Computed values

formula & symmetry & method & result \\
\hline
cubic perovskite KPaO3 & - & r2SCAN, harmonic & max. phonon frequency at q = 0 (r2SCAN, without NAC) 439 cm-1; softest unstable phonon frequency calculated with the r2SCAN functional (negative, or 0 if there is none) -45 cm-1; lowest Γ-point optical phonon wavenumber from r2SCAN (negative values denote imaginary modes) 106.9 cm-1; upper limit of the r2SCAN phonon spectrum 825 cm-1; lowest cell-doubling phonon frequency (r2SCAN, negative if imaginary) -45 cm-1; octahedral tilt mode frequency (r2SCAN, negative if imaginary) -45 cm-1 \\
Sr3Nb2O7 & I4/mmm, No. 139 & r2SCAN, harmonic & max. phonon frequency at q = 0 (r2SCAN, without NAC) 621 cm-1; softest unstable phonon frequency calculated with the r2SCAN functional (negative, or 0 if there is none) -58 cm-1; lowest Γ-point optical phonon frequency (r2SCAN, negative if imaginary) 77 cm-1; upper limit of the r2SCAN phonon spectrum 749 cm-1; lowest cell-doubling phonon frequency (r2SCAN, negative if imaginary) -58 cm-1 \\
ZrFe4P2 & P4_2/mnm, No. 136 & r2SCAN, harmonic & max. phonon frequency at q = 0 (r2SCAN, without NAC) 412 cm-1; softest unstable phonon frequency calculated with the r2SCAN functional (negative, or 0 if there is none) -57 cm-1; lowest Γ-point optical phonon frequency (r2SCAN, negative if imaginary) 74 cm-1; upper limit of the r2SCAN phonon spectrum 432 cm-1; lowest cell-doubling phonon frequency (r2SCAN, negative if imaginary) 49 cm-1 \\